Simulation summary

HSE06+BSE run on CaMgO2 (space group Pmmn), +1.6% biaxial strain in the (001) plane finished: BSE refractive index at 589 nm = 1.960
G0W0+BSE run on wolframite-type GaTaO4 (space group P2/c) finished: BSE refractive index at 589 nm = 2.192
HSE06+BSE run on BaSrCaB₂O₆ (space group Cm) finished: BSE refractive index at 589 nm = 1.883
HSE06+BSE run on Sr₅MgS₆ (space group C2/m), -1.2% uniaxial strain along [010] finished: BSE refractive index at 589 nm = 2.376
HSE06+BSE run on sphalerite (zinc sulfide), -1% biaxial strain in the (111) plane finished: BSE refractive index at 589 nm = 2.595 [experiment: unstrained ZnS (β, cubic, F-43m): refractive index 2.368 (single crystal, at 589 nm)]
G0W0+BSE run on MgZnSe₂ (space group R3m), -3.6% biaxial strain in the (0001) plane, other dimensions held finished: BSE refractive index at 589 nm = 2.596
HSE06+BSE run on CdZn₃Si₂O₈ (space group R3̄m) finished: BSE refractive index at 589 nm = 1.922
HSE06+BSE run on LuHAt₂ (space group P6₃/mmc) finished: BSE refractive index at 589 nm = 2.763
HSE06+BSE run on strontium scandate (space group Ama2) finished: BSE refractive index at 589 nm = 1.952
G0W0+BSE run on MgSc2GeO6 (space group R3), on the lattice of MgSc2SnO6 finished: BSE refractive index at 589 nm = 2.019
HSE06+BSE run on wurtzite AlN (space group P63mc) finished: BSE refractive index at 589 nm = 2.129 [experiment: refractive index 2.2]
HSE06+BSE run on SrHfO3 (space group R-3), +2% biaxial strain in the (0001) plane, other dimensions held finished: BSE refractive index at 589 nm = 2.005